HISS gives Mg$_5$Pt$_6$Al (Immm) an average DOS within approximately ±0.4 eV of the Fermi level of 0.178 states/eV per atom. DFT-PBEsol gives a neutral Si vacancy (5-fold site) in La$_2$Ir$_4$GaSi$_3$ (P-4m2) (30-atom cell) an average DOS within approximately ±0.4 eV of the Fermi level of 0.500 states/eV per atom. r2SCAN+SOC gives TiRh$_2$Ge (I4/mmm) an average DOS within approximately ±0.4 eV of the Fermi level of 0.451 states/eV per atom. r2SCAN+D3(BJ)-ATM gives a neutral Zr vacancy in Zr4ZnGa (P4/mcc) (24-atom cell) an average DOS within approximately ±0.4 eV of the Fermi level of 1.024 states/eV per atom.